- Ta4WC2N3 [P3m1], neutral N vacancy (site 3 of 3), 40-atom cell, from the pure elements: MACE-MPA-0 (machine-learned potential) energy of formation 1.9 eV
- Ti5GaSi2 [I4/mcm], neutral Ga vacancy, 32-atom cell, from the pure elements: r2SCAN energy of formation 3.9 eV
- InB5P3As3 [No. 8], neutral antisite indium on the arsenic sublattice (next to 2 B), 36-atom supercell, referenced to the pure elements: PET-MAD-S 1.6 (machine-learned potential) energy of formation 1.5 eV
- V2W2S5Te3 [No. 6], neutral tungsten vacancy (4-fold site), 24-atom supercell, referenced to the pure elements: LDA (remark: doubtful: it includes the strain energy of another functional's geometry) energy of formation 3.6 eV